[a collision-limit estimate on ωB97M(2)//PBE0-D3(BJ)] the gas-phase reaction Rh(MeCp)(cod) → Rh(MeCp) + cod, cod: 1,5-cyclooctadiene (remark: not checked against measurements): log10 of an upper bound on the high-pressure rate constant in s⁻¹ (200 °C) = -23.2, log10 of an upper bound on the high-pressure rate constant in s⁻¹ (300 °C) = -15.4, log10 of an upper bound on the high-pressure rate constant in s⁻¹ (400 °C) = -10.0
[a collision-limit estimate on ωB97M(2)//PBE0-D3(BJ)] gas-phase reaction GaCl2(NHEt) → GaCl2 + NHEt (remark: not checked against measurements): log10 of an upper bound on the high-pressure rate constant in s⁻¹ (200 °C) = -18.9, log10 of an upper bound on the high-pressure rate constant in s⁻¹ (300 °C) = -12.2, log10 of an upper bound on the high-pressure rate constant in s⁻¹ (400 °C) = -7.6
[a collision-limit estimate on r²SCAN-D4//PBE0-D3(BJ)] the gas-phase reaction Ba(OAc)2 → Ba(OAc) + OAc (remark: not checked against measurements): log10 of an upper bound on the high-pressure rate constant in s⁻¹ (200 °C) = -35.2, log10 of an upper bound on the high-pressure rate constant in s⁻¹ (300 °C) = -25.8, log10 of an upper bound on the high-pressure rate constant in s⁻¹ (400 °C) = -19.2
[a collision-limit estimate on ωB97M(2)//PBE0-D3(BJ)] gas-phase reaction BiCl2(SMe) → BiCl2 + SMe (remark: not checked against measurements): log10 of an upper bound on the high-pressure rate constant in s⁻¹ (200 °C) = -5.5, log10 of an upper bound on the high-pressure rate constant in s⁻¹ (300 °C) = -1.3, log10 of an upper bound on the high-pressure rate constant in s⁻¹ (400 °C) = 1.6
[a collision-limit estimate on r²SCAN-D4//PBE0-D3(BJ)] gas-phase reaction Li(NEtMe) → Li + NEtMe (remark: not checked against measurements): log10 of an upper bound on the high-pressure rate constant in s⁻¹ (200 °C) = -7.7, log10 of an upper bound on the high-pressure rate constant in s⁻¹ (300 °C) = -3.5, log10 of an upper bound on the high-pressure rate constant in s⁻¹ (400 °C) = -0.6
[a collision-limit estimate on ωB97M(2)//PBE0-D3(BJ)] gas-phase reaction Ni(CO)3(CNMe) → Ni(CO)3 + CNMe, CNMe: methyl isocyanide (remark: not checked against measurements): log10 of an upper bound on the high-pressure rate constant in s⁻¹ (200 °C) = -2.1, log10 of an upper bound on the high-pressure rate constant in s⁻¹ (300 °C) = 1.3, log10 of an upper bound on the high-pressure rate constant in s⁻¹ (400 °C) = 3.7
[a collision-limit estimate on r²SCAN-D4//PBE0-D3(BJ)] gas-phase reaction Al(allyl)3 → Al(allyl)2 + allyl (remark: not checked against measurements): log10 of an upper bound on the high-pressure rate constant in s⁻¹ (200 °C) = -5.9, log10 of an upper bound on the high-pressure rate constant in s⁻¹ (300 °C) = -1.5, log10 of an upper bound on the high-pressure rate constant in s⁻¹ (400 °C) = 1.6
[a collision-limit estimate on ωB97M-V//PBE0-D3(BJ)] gas-phase reaction AlCl2(OEt) → AlCl(OEt) + Cl (remark: not checked against measurements): log10 of an upper bound on the high-pressure rate constant in s⁻¹ (200 °C) = -38.0, log10 of an upper bound on the high-pressure rate constant in s⁻¹ (300 °C) = -28.4, log10 of an upper bound on the high-pressure rate constant in s⁻¹ (400 °C) = -21.7